r2SCAN+U run on V2PdO6 (P-1, triclinic) finished: cell volume per atom = 11.4 Å3/atom
PBEsol run on TaKB2O6 (Cmc21, orthorhombic) finished: cell volume per atom = 15.3 Å3/atom
r2SCAN run on Sn3Ga8O16 (P-3m1, trigonal) finished: cell volume per atom = 13.5 Å3/atom
r2SCAN run on Pd5Mn2I (P-4m2, tetragonal) finished: cell volume per atom = 18.4 Å3/atom
r2SCAN+rVV10 run on GaNiF7 (P21/c, monoclinic) finished: cell volume per atom = 10.9 Å3/atom
r2SCAN run on GaCu3Ni (Cm, monoclinic) finished: cell volume per atom = 11.7 Å3/atom
r2SCAN run on CuHf32C28S8 (P-3m1, trigonal) finished: cell volume per atom = 13.8 Å3/atom
r2SCAN+rVV10 run on SrTiN2 (P4/nmm) finished: cell volume per atom = 14.4 Å3/atom